Simulation summary

An N vacancy with added F (charge 0; 2.2 Å into the GaN from the interface at the Ga face (0001) of GaN; nearest its centre are F at 0.0 Å, Ga at 1.9 Å and Ga at 1.9 Å) in a stack of pseudomorphic Al0.25Ga0.75N on GaN(0001) was studied in PBEsol on HSE06 geometries (remark: atoms' shifts narrowly missed their lab check; one small model of the interface; the alloy is an ordered stand-in), where its initial-state Ga 2p core-electron binding energy shift (ΔCEBE) induced by the defect on one atom lying 2.8 Å from its centre, the higher in value of 2 classes at that radius equals 0.07 eV, its defect-induced initial-state N 1s CLS of a single atom at 2.8 Å from the centre of the defect equals 0.00 eV, its defect-induced initial-state N 1s CLS of a single atom at 2.9 Å from the centre of the defect equals 0.09 eV, its defect-induced initial-state N 1s CLS of a single atom at 3.0 Å from the centre of the defect equals 0.18 eV, its defect-induced initial-state Ga 2p CLS of a single atom at 3.1 Å from the centre of the defect equals 0.02 eV and its defect-induced initial-state Ga 2p CLS of a single atom at 3.2 Å from the centre of the defect equals 0.00 eV.